Calculated properties

r²SCAN+rVV10 predicts that Hg4Te2SeS (I-42m) has a solar absorptivity of the opaque material of 68 %, a light transmittance τv of a 10 nm layer of 46 %, a width of the hyperbolic region of 0.00 eV and a mean ε2 over 800–2500 nm (interband only, no Drude term) of 4.6.
r2SCAN predicts that CeAuIn (P-62m) has a shear modulus μ of 34.5 GPa, an elastic modulus (E) of 90.3 GPa, a negative ratio of transverse to axial strain of 0.31, a crystal density of 10.1 g/cm^3, a bulk modulus of 78.0 GPa and a Ranganathan–Ostoja-Starzewski anisotropy index of 0.65.
r²SCAN+U+rVV10 gives alpha-oxovanadium(IV) sulfate (P4/n) an elastic stiffness constant C11 of 266 GPa, an elastic stiffness constant C12 of -4.7 GPa, an elastic stiffness constant C13 of 9.1 GPa, an elastic stiffness constant C33 of 77.3 GPa, an elastic stiffness constant C44 of 37.9 GPa and an elastic stiffness constant C66 of 50.6 GPa.
r2SCAN predicts that Sc4MnAl3 (Pmmm) has an average spin moment ms per Mn site including the moments it induces of 2.78 μB.
r²SCAN+U predicts that Mn3Pa2O8 (C2/m) has a ΔE to next VB (same spin) of 0.01 eV.
r2SCAN gives Ta5FeRu6 (Immm) a product of resistivity and electron mean free path along the least favourable axis of 41.4 ×10⁻¹⁶ Ω m².
r2SCAN predicts that Ca2Pd3AuAs4 (P-4m2) has a density of states at the Fermi level with spin-orbit coupling of 0.28 per eV per atom.
r²SCAN+rVV10 predicts that Y4Sb2TeSe (P2/m) has a reflectivity at 450 nm of 32 %, a reflectivity at 550 nm of 29 %, a reflectivity at 633 nm of 24 % and a reflectivity at 650 nm of 23 %.
r²SCAN+rVV10 gives As8Te9 (R-3m) a mean As Bader volume of 21.4 Å^3 and a mean Te Bader volume of 32.4 Å^3.
HSE06 gives UMoO4 (Cmmm) a calculated smallest direct band-gap energy Eg,dir of 1.60 eV.
r²SCAN shifted to the HSE06 gap + SOC predicts that PbIn2SnCl6 (R3) has a no(589 nm) of 2.29 and a refractive index at 589 nm for light polarized along c of 2.47.
r2SCAN gives Sr2MgAu3Ge4 (P-4m2) a real part of the dielectric function at 633 nm of -1.8 and an ε″(633 nm) of 8.9.
r2SCAN gives MoPd9Au2 (P4/mmm) a n(Mo 4d) per atom summed over filled states of 4.9, a centroid of the occupied Mo 4d PDOS (EF = 0) of -3.19 eV, a n(Pd 4d) per atom summed over filled states of 9.3, a centroid of the occupied Pd 4d PDOS (EF = 0) of -2.68 eV, a n(Au 5d) per atom summed over filled states of 9.7 and a centroid of the occupied Au 5d PDOS (EF = 0) of -4.01 eV.
r2SCAN gives La6Ir2In (C2/m) a n(In 5s) per atom summed over filled states of 1.3, a centroid of the occupied In 5s PDOS (EF = 0) of -5.20 eV, a n(In 5p) per atom summed over filled states of 2.2 and a centroid of the occupied In 5p PDOS (EF = 0) of -1.11 eV.
r2SCAN gives Sc4IrGe8 (Pmm2) an average partial charge on scandium by Bader partitioning of 1.54 e, an average partial charge on iridium by Bader partitioning of -1.42 e and an average partial charge on germanium by Bader partitioning of -0.59 e.
r2SCAN gives TlTi2(PO4)3 (R-3c) a hydrostatic pressure coefficient of the energy gap of 50.0 meV/GPa, a calculated volume deformation potential of the band gap aV of -6.26 eV, a calculated dE_g^dir/d ln V of -6.49 eV and a bulk modulus of 125 GPa.